Computed values

Within r²SCAN, the (112) facet of Pr3Sm2Ge3 (I4cm) is found to have a specific surface energy of 0.98 J m⁻².
Within the study of a defect (r²SCAN+rVV10, against HSE06's band edges), interstitial H in 2H-MoSeS (P63mc) is found to have a mid-gap defect formation energy in the most favourable chemical-potential limit of 1.90 eV.
Ti13Ta3N16 (Pm-3m) was studied in r²SCAN, where its D_calc equals 7.41 g/cm3, its decomposition energy ΔE_d (compound minus competing phases) equals 55 meV/atom, its energy of cohesion equals 6.82 eV atom⁻¹ and its density of states at the Fermi level equals 0.42 per eV per atom.
chalcopyrite copper aluminium disulphide was studied in an optimally tuned hybrid (PBE-based), where its tuned fraction of short-range exact exchange equals 25.9 % and its Wannier function spread (tuning orbital) equals 3.10 Å².
The (001) facet of Li8Ag32AuF39 (P4) was studied in r²SCAN, where its specific surface energy equals 0.33 J m⁻².
Within r²SCAN, the (110) facet of SrLaAlGeO6 (P4_2/mmc) (remark: may be polar) is found to have a specific surface energy of 1.65 J m⁻².
Cu2CdSnSe3S (Cm) was studied in r²SCAN, where its total magnetic moment per atom equals 0.00 μ_B/atom.
Within r²SCAN+U, Li4Mn11O24 (C2/m) is found to have an area-averaged γ of the equilibrium crystal shape (ECS) of 0.58 J m⁻², a relative area of the most exposed facet family in the Wulff construction of 70 %, an equilibrium morphology flatness of 5, an elongation of the Wulff polyhedron of 1.02, a sphericity of the Wulff shape of 0.61 and an energy of formation of a 5 nm nanocrystal of -1.854 eV atom⁻¹.
Within r²SCAN, tristrontium tungstate (Cc) is found to have a ΔH_f of -2.99 eV atom⁻¹.
The (121) facet of BaCu3O4 (Cmmm) was studied in r²SCAN+U+rVV10, where its specific surface energy equals 1.05 J m⁻².
Within r²SCAN+D4, the (11-22) facet of tellurium(I) iodide (P-3m1) is found to have a specific surface energy of 0.17 J m⁻².
ordered Hg0.5Cd0.5As2O6 (C2/m) was studied in G₀W₀@r²SCAN, where its calculated E_g^QP (G₀W₀) equals 3.62 eV.
α-BaZn2As2 was studied in r²SCAN+rVV10, where its shear modulus μ equals 36 GPa and its Young modulus equals 91 GPa.
MnCoAs2 (P-6m2) was studied in r²SCAN, where its D_calc equals 7.04 g/cm3, its decomposition energy ΔE_d (compound minus competing phases) equals 30 meV/atom, its energy of cohesion equals 3.73 eV atom⁻¹ and its density of states at the Fermi level equals 0.37 per eV per atom.
GdIn31O48 (P2) was studied in HSE06, where its calculated bandgap equals 2.66 eV.
Tl2UCl5 (Pnma) was studied in r²SCAN+rVV10, where its cell volume per atom equals 27.9 A^3/atom.
Within r²SCAN, the (110) facet of ZnAl2GeAs4 (Cmc2_1) is found to have a valence band maximum below the vacuum level of 5.22 eV.
The (331) facet of Os2HfSn (Fm-3m) was studied in r²SCAN+rVV10, where its specific surface energy equals 2.91 J m⁻².
SrAlGeH (P3m1) was studied in r²SCAN, where its shear modulus μ equals 44 GPa and its Young modulus equals 103 GPa.
AgMg6GaSe8 (P-42m) was studied in r²SCAN, where its ΔH_f equals -1.23 eV atom⁻¹.
Zr4TaC5 (I4/m) was studied in r²SCAN, where its D_calc equals 7.98 g/cm3, its decomposition energy ΔE_d (compound minus competing phases) equals 5 meV/atom, its energy of cohesion equals 7.84 eV atom⁻¹ and its density of states at the Fermi level equals 0.18 per eV per atom.
MgSc4N4 (I4/m) was studied in r²SCAN, where its ΔH_f equals -1.79 eV atom⁻¹.
Within r²SCAN+rVV10, the (110) surface of K3SbO (P-1) is found to have a specific surface energy of 0.38 J m⁻².
Ni3Cr4O9 (C2/c) was studied in r²SCAN, where its bulk modulus B equals 194 GPa.